Computed values

At the r2SCAN level, dicalcium silicate (Ca<sub>2</sub>SiO<sub>4</sub>) (space group P2<sub>1</sub>/m) shows a Si-site V<sub>zz</sub> of 1.27 ×10²¹ V/m² and a silicon electric field gradient (EFG) asymmetry parameter of 0.26. According to r2SCAN+rVV10, AgZnGaTe<sub>3</sub> (space group Cm) has a ⟨V<sub>Bader</sub>⟩(Ag) of 24.9 Å3, a ⟨V<sub>Bader</sub>⟩(Zn) of 17.0 Å3, a ⟨V<sub>Bader</sub>⟩(Ga) of 18.3 Å3 and a ⟨V<sub>Bader</sub>⟩(Te) of 39.0 Å3. At the r2SCAN level, Ag<sub>3</sub>PuF<sub>8</sub> (space group C2/m) shows a cell volume per atom of 14.5 Å3/atom. At the r2SCAN level, TaNbRhPt (space group Pmmm) shows a DOS(E<sub>F</sub>) of 0.65 per eV per atom.